Simulation summary

Calculations on germanium at the Σ3 (112)[1-10] symmetric tilt grain boundary in fcc copper (substituting for Cu 2.5 Å from the boundary plane, one solute atom per 0.63 nm²) with r2SCAN (remark: this method missed its lab check) yield a solute segregation energy, referenced to a substitutional site in bulk Cu (negative values favour segregation) of -0.07 eV.